DFT results

According to PBEsol on HSE06 geometries, Y on Al's site next to Zr on Al's site in wurtzite AlN (space group P63mc) (charge 0, spin 1/2, about Cs symmetry, nucleus: Al with 4 N at 1.82 to 1.91 Å, 3.29 Å from the atom with the most spin, mean of 2 alike) has a quadrupole coupling eQVzz/h of ²⁷Al of 3.29 MHz and a net spin on the atom (in its Voronoi cell) of 0.009 electrons.

At the PBEsol on HSE06 geometries level, N on O's site next to Si on Al's site in α-Al2O3 (space group R-3c) (charge -1, spin 1/2, about C1 symmetry, nucleus: Al with 6 O at 1.84 to 1.97 Å, 3.34 Å from the atom with the most spin) (remark: this charge is never the stable one) shows a quadrupole coupling eQVzz/h of ²⁷Al of 2.19 MHz and a net spin on the atom (in its Voronoi cell) of 0.007 electrons.